Simulation summary

Calculations on the compound F₂(H₃SiO)Si–OH with OrbMol (a learned potential, on PBE0 structures) yield a Si-O bond energy of 5.989 eV and a reaction energy with an F atom of -0.887 eV. With OrbMol (a learned potential, on PBE0 structures), we obtain for the compound HF₂Si–OSiH₃ a Si-O bond energy of 6.092 eV and a reaction energy with an F atom of -0.701 eV. Calculations on the compound H₂(HO)Si–OH with CCSD(T) at the basis limit yield a Si-O bond energy of 5.714 eV and a reaction energy with an F atom of -1.212 eV. With OrbMol (a learned potential, on PBE0 structures), we obtain for HF(H3C)Si-OH a Si-O bond energy of 5.778 eV and a reaction energy with a CF radical of -2.183 eV. With CCSD(T) (PySCF, jul-cc-pV(D+d)Z), we obtain for the compound F₂(H₃C)Si–OSiF₃ a Si-O bond energy of 6.039 eV and a reaction energy with a CF radical of -1.392 eV.